Computed values

- MoWO$_{6}$ (P$\bar{1}$): B3LYP (remark: doubtful: it includes the strain energy of another functional's geometry) energy relative to the composition-weighted average of WO$_{3}$ and MoO$_{3}$ in their P21/c forms 7.988 meV per atom